ordered Ca₃Mg₀.₅Zn₀.₅ [I4/mmm] was studied in r2SCAN, where its volume equals 35.4 Å³/atom.
Mg₄Ag₂ZnGa₂ [P-1] was studied in r2SCAN, where its states at the Fermi level equals 0.24 per eV per atom.
Within r2SCAN, La₂Ni₃GaSi₄ [P-4m2] (remark: metallic, and in good metals electrons carry most of the heat) is found to have a bulk over shear modulus of 1.81, a longitudinal sound speed of 5.80 km/s, a transverse sound speed of 3.27 km/s, a mean sound speed of 3.64 km/s, a Debye temperature of 425 K and a minimum lattice thermal conductivity of 1.1 W/(m K).
Within r2SCAN, Y₁₃Sc₃ [Amm2] is found to have a net magnetic moment of 0.68 μB/atom.